{"compound": "SrPrIO6", "space_group": "P-31c", "method": "r2SCAN shifted to the HSE06 gap", "remark": "4f levels left out", "direct absorption edge (α = 1 μm⁻¹) [eV]": 4.95, "calculated absorption onset relative to the band gap [eV]": 0.48, "direct absorption edge (α = 10 μm⁻¹) [eV]": 5.36, "direct absorption coefficient at 589 nm [per μm]": 0.00, "ideal solar cell efficiency η (thickness L = 0.5 μm, direct absorption) [%]": 0.0}
{"compound": "cubic Al2Mg3", "space_group": "P4_132", "method": "r2SCAN meta-GGA", "minimum Al–Al interatomic distance [Å]": 2.72, "shortest Mg–Al bond length [Å]": 3.03}
{"compound": "rhombohedral PdPt2Y4", "space_group": "R-3m", "method": "r2SCAN meta-GGA", "shortest Y–Pt bond length [Å]": 2.95, "shortest Y–Pd bond length [Å]": 3.01}
{"compound": "rhombohedral F6RbRu", "space_group": "R-3m", "method": "r2SCAN meta-GGA", "energy of the next same-spin conduction band above the lowest conduction band [eV]": 0.01, "energy separation to the next valence band of the same spin [eV]": 0.00}
{"compound": "orthorhombic GeLa3Se2", "space_group": "Immm", "method": "r2SCAN+rVV10", "elastic stiffness C11 [GPa]": 121, "elastic stiffness C12 [GPa]": 19.6, "elastic stiffness C13 [GPa]": 67.0, "elastic stiffness C22 [GPa]": 173, "elastic stiffness C23 [GPa]": 19.2, "elastic stiffness C33 [GPa]": 115}
{"compound": "rhombohedral ordered CdTe0.25S0.75", "space_group": "R3m", "method": "r2SCAN+rVV10", "elastic stiffness C11 [GPa]": 82.3, "elastic stiffness C12 [GPa]": 44.9, "elastic stiffness C13 [GPa]": 40.2, "elastic stiffness C33 [GPa]": 87.8, "elastic stiffness C44 [GPa]": 12.2, "elastic stiffness C14 [GPa]": 6.6}
{"compound": "tetragonal Ga2SeSi", "space_group": "I-42d", "method": "r2SCAN meta-GGA", "energy separation between the two highest valence bands [eV]": 0.00}
{"compound": "triclinic MgMn2Na3O6", "space_group": "P1", "method": "r2SCAN+U", "bulk elastic modulus [GPa]": 119}